{"compound": "Ga2TeSe", "space_group": "P3m1", "system": "neutral Ga vacancy (site 1 of 8), 48-atom cell, from the pure elements", "method": "PBE+D3(BJ)", "defect formation energy [eV]": 2.7}
{"compound": "WZrS3Se", "space_group": "P3m1", "system": "V_W^0, relative to the pure elements, supercell of 24 atoms", "method": "GGA-PBE", "remark": "doubtful: it includes the strain energy of another functional's geometry", "defect formation energy [eV]": 5.4}
{"compound": "HgZn3S4", "space_group": "P-4m2", "system": "neutral Hg vacancy, under +1.2% of biaxial strain in the (001) plane (on the ordered crystal's own axes), 32-atom cell, from the pure elements", "method": "r2SCAN+D4", "defect formation energy [eV]": 2.8}
{"compound": "HfSn2S4Se2", "system": "neutral Se vacancy (next to 3 Sn) in a sheet, 27-atom cell, from the pure elements", "method": "PET-OMat-S (machine-learned potential)", "defect formation energy [eV]": 0.8}
{"compound": "Ca3GeO", "space_group": "Imma", "system": "H_i^0, relative to the pure elements, supercell of 30 atoms", "method": "MACE-MPA-0 (machine-learned potential)", "defect formation energy [eV]": 0.3}
{"compound": "B1 zirconium monocarbide", "system": "O_i^0, 32-atom cell, C-rich growth conditions", "method": "GGA-PBEsol", "defect formation energy [eV]": 0.6}
{"compound": "MoWS2Se2", "space_group": "P-6m2", "system": "V_S^0, -1.5% biaxial epitaxial strain on (0001) (ordered-phase indexing), 24-atom simulation cell, elemental phases as reference", "method": "PBE+D3(BJ)", "defect formation energy [eV]": 3.5}
{"compound": "tetragonal tungsten disilicide", "space_group": "I4/mmm", "system": "V_Si^0, 27-atom cell, W-rich growth conditions", "method": "GGA-PBE", "remark": "doubtful: it includes the strain energy of another functional's geometry", "defect formation energy [eV]": 2.0}
{"compound": "KSb2", "space_group": "Fd-3m", "system": "O_i^0, 24-atom cell, K-rich growth conditions", "method": "r2SCAN+rVV10", "remark": "doubtful: it includes the strain energy of another functional's geometry", "defect formation energy [eV]": -1.7}
{"compound": "GeSi3O8", "space_group": "Cmmm", "system": "O_i^0, relative to the pure elements, supercell of 24 atoms", "method": "GGA-PBE", "defect formation energy [eV]": 4.5}
{"compound": "Si4GeC3", "space_group": "P-43m", "system": "Ge_i^0, relative to the pure elements, supercell of 32 atoms", "method": "PBE+D3(BJ)", "remark": "doubtful: it includes the strain energy of another functional's geometry", "defect formation energy [eV]": 2.8}
{"compound": "NbTi3Si4", "space_group": "Pmmm", "system": "neutral Si-on-Nb antisite, 32-atom cell, from the pure elements", "method": "GGA-PBE", "remark": "doubtful: it includes the strain energy of another functional's geometry", "defect formation energy [eV]": 0.9}
{"compound": "Bi3SbTe6", "system": "V_Te^0 (site 1 of 6) in a sheet, relative to the pure elements, supercell of 20 atoms", "method": "DFT-LDA", "defect formation energy [eV]": 1.4}
{"compound": "InSc2Y2N5", "space_group": "Cm", "system": "In_Sc^0 (site 2 of 2), relative to the pure elements, supercell of 30 atoms", "method": "PET-MAD-S 1.6 (machine-learned potential)", "defect formation energy [eV]": 4.3}
{"compound": "GeSi2N4", "space_group": "Cc", "system": "V_Si^0 (site 1 of 2), relative to the pure elements, supercell of 28 atoms", "method": "GGA-PBEsol", "defect formation energy [eV]": 10.5}
{"compound": "Ti3HfO8", "space_group": "Cmmm", "system": "V_Ti^0 (site 1 of 2), relative to the pure elements, supercell of 24 atoms", "method": "PET-OMat-S (machine-learned potential)", "defect formation energy [eV]": 14.7}